First-principles data

NaMoO6As in Pca21 / r2SCAN / electrons per atom (filled shells, O 2p): 4.8 / band centre from the valence band top (filled shells, O 2p): -2.20 eV
PuCa5Te6 in C2/m / r²SCAN+rVV10 / electrons per atom (filled shells, Pu 6d): 1.9 / electrons per atom (filled shells, Pu 5f): 5.8 / band centre from the Fermi level (filled shells, Pu 5f): -0.62 eV / electrons per atom (filled shells, Te 5s): 1.8 / band centre from the Fermi level (filled shells, Te 5s): -12.07 eV / electrons per atom (filled shells, Te 5p): 5.2